Computed values

Compound  Symmetry  System  Method  Remark  Result
rhombohedral Ti6GaC (titanium gallium carbide)  R-3  (11-20) facet, 7.7 Å thick  r2SCAN  -  computed E_g 0.0 eV
cubic Ba-Zn-Sn compound Ba2ZnSn  Fm-3m  -  PBEsol  -  arithmetic mean of the Voigt and Reuss shear moduli 16.82 GPa; isotropic Young's modulus in the Voigt–Reuss–Hill (VRH) scheme 42.06 GPa; elastic stiffness constant C11 43.93 GPa; elastic stiffness constant C12 20.13 GPa; elastic stiffness constant C44 21.21 GPa; Poisson's ratio ν_H in the Hill approximation 0.250
monoclinic PbSn2HgTe4 (lead tin mercury telluride)  P2/m  -  HSE06  -  ΔE_f -0.3 eV/atom
hexagonal Fe-Pd compound FePd3  P6_3/mmc  Cr-for-Fe substitution, 1-in-6 replacement  r2SCAN  -  ΔE_sub 0.3 eV
orthorhombic AlIn4As2Sb3  Imm2  (1 0 0) facet, 4.4 Å thick  PBEsol  -  computed E_g 0.9 eV
monoclinic Ti-Cu-Al compound Ti3Cu2Al4  C2/m  (0 1 0) facet, 8.5 Å thick  r2SCAN+rVV10  -  work function Φ 4.6 eV
monoclinic Ca4O3F2  C2/m  (1 1 0) facet, 12.6 Å thick  r2SCAN  -  specific surface energy 1.6 J m⁻²
Ti3RhZn2  P4mm  Hg substituting for Zn (next to 1 Rh, 9 Ti and 4 Zn), 1 in 8  HSE06  -  DOS near E_F (about ±0.4 eV) 0.458 states/eV per atom
rhombohedral Pt-Ni compound Pt3Ni5  R3m  -  MEAM (force field)  -  arithmetic mean of the Voigt and Reuss shear moduli 76.07 GPa; isotropic Young's modulus in the Voigt–Reuss–Hill (VRH) scheme 204.9 GPa; elastic stiffness constant C11 362.4 GPa; elastic stiffness constant C12 177.6 GPa; elastic stiffness constant C13 159.1 GPa; elastic stiffness constant C33 298.2 GPa
trigonal Ga6N4PAs  P3m1  neutral vacant Ga site (site 1 of 6), supercell size: 36 atoms  PBEsol  doubtful: the moment doesn't fit the electron count, so bands are partly filled on this k-mesh  net magnetic moment of the simulation cell (spin only) 1.291 μ_B; maximum local spin moment 0.282 μ_B
monoclinic Zr10FeSb5 (zirconium iron antimonide)  C2  neutral vacant Sb site (next to 2 Fe and 8 Zr), supercell size: 32 atoms  HSE06  doubtful  net magnetic moment of the simulation cell (spin only) 4.896 μ_B
monoclinic AlInCu2S2Se2  C2  neutral vacant Cu site (site 1 of 2), supercell size: 32 atoms  rMS-RPBEl  -  computed largest gap near E_F 1.065 eV; computed energy gap between occupied and unoccupied states 0.000 eV